Computed values

compound  symmetry  system  theory  remark  result  measured
mercury aluminum sulfide HgAl$_{2}$S$_{4}$  No. 111  -  GGA-PBE  -  density 3.908 g/cm³; mean distance to the nearest neighbour 2.331 Å; lattice constant a 5.250 Å; lattice constant c 5.902 Å; mean distance from the Al site to its 4 nearest neighbours 2.291 Å  HgAl2S4 (tetragonal, chalcopyrite type, I-4): density 4.11 g/cm³ (X-ray density)
tungsten tantalum telluride WTaTe$_{4}$  -  2D slab  GGA-PBE  -  work function 4.78 eV  -
Cd$_{3}$Mg$_{4}$S$_{4}$Se$_{3}$  No. 160  +2.4% biaxial strain in the (11-20) plane, other dimensions held  GGA-PBEsol  -  energy relative to the unstrained cell 10.02 meV/atom; mean in-plane stress, positive in tension 2.708 GPa  -
calcium lanthanum silver germanide CaLaAg$_{4}$Ge$_{4}$  No. 12  -  GGA-PBE  -  volume 21.2 Å³ per atom  -
MnFeNi6  P4/mmm  +1% biaxial strain in the (100) plane  GGA-PBE  doubtful  mean in-plane stress, positive in tension 2.352 GPa  -
niobium tantalum silicide NbTa$_{3}$Si$_{4}$  No. 47  at 10 GPa  r²SCAN  -  volume 14.9 Å³ per atom  -
Sb2VFeO6  R3  -  PET-OMat-S (machine-learned potential)  not the ground state  lowest optical phonon at the zone centre (negative if imaginary) -135.7 cm⁻¹  -
NbMoN2  P3m1  at 4 GPa  PET-MAD-S 1.6 (machine-learned potential)  -  volume 12.3 Å³ per atom  -
zinc mercury telluride Zn$_{4}$HgTe$_{5}$  No. 44  -  GGA-PBE  -  lowest optical phonon at the zone centre (negative if imaginary) 26.40 cm⁻¹  -
hafnium zirconium oxide HfZrO$_{4}$  No. 115  +2.4% biaxial strain in the (100) plane  GGA-PBE  -  volume 11.7 Å³ per atom  -
TiMoPt3Co3  P-4m2  -  revTPSS  -  density of states within about 0.2 eV of the Fermi level 0.679 states/eV per atom; spin polarisation near the Fermi level -19.64 %; largest spin moment on one atom 0.931 μB  -
RuV2WO10  Pmn21  +2% biaxial strain in the (001) plane  PET-OMat-S (machine-learned potential)  -  volume 17.0 Å³ per atom  -
Cd3MgZn2O6  P31m  -  MACE-MPA-0 (machine-learned potential)  -  bulk modulus 101 GPa  -
BaPbZr2O6  Amm2  at 9 GPa  SCAN  -  hole mass (harmonic mean over directions) 1.599 m_e  -
SnGeO$_{4}$  No. 119  -  GGA-PBE  -  lattice constant a 3.911 Å; lattice constant c 9.799 Å; density 5.657 g/cm³; mean distance to the nearest neighbour 1.945 Å  -
SnSi$_{3}$C$_{4}$  No. 215  +1.6% uniaxial strain along [111]  DFT-LDA  -  hole mass (harmonic mean over directions) 0.618 m_e; energy relative to the unstrained cell 3.962 meV/atom; uniaxial stress, positive in tension 6.981 GPa  -